Computed values

a (110)-oriented zincblende SnGe surface (4.3 Å thick hydrogen-passivated film) was studied in DFT-PBE, where its CBM depth below vacuum equals 3.55 eV.